DFT results

[DFT-LDA] Cu2Ga2SSe3 (C2): average distance from the Ga site to its 4 nearest neighbors = 2.379 Å
[DFT (PBEsol)] Ga4As3Sb (Cm): average distance from the Ga site to its 4 nearest neighbors = 2.504 Å
[DFT (PBEsol)] ordered GaTe₀.₂₅Se₀.₂₅S₀.₅ (Pm, no. 6): average distance from the Ga site to its 4 nearest neighbors = 2.444 Å
[DFT (PBEsol)] Ga₂O₆ScY (P2₁/c, no. 14): average distance from the Ga site to its 4 nearest neighbors = 1.899 Å